Calculated properties

breaking of the Si-N bond of the SiN_x model cluster Si(OH)3-NH2 by the H3PO4/H3O⁺ pair in water, 1 M pre-complexed etchant, +3 explicit H2O, associative route; ωB97M-V/SMD//B3LYP-D4 (remark: this method missed its lab check; the change with temperature is unreliable; ωB97M-V's Si-N barriers are far below those from measured etch rates); ΔG‡ at 160 °C (maximum rise in G from the reactants or any prior minimum): 27.3 kJ mol⁻¹; log10 of the per-bond transition state theory rate in s⁻¹ at 160 °C with 1 M preformed etchant complex: 9.7